DFT results

r2SCAN run on ScWF6 [Fm-3m] finished: modulus of rigidity (G) = 31 GPa, Young modulus = 83 GPa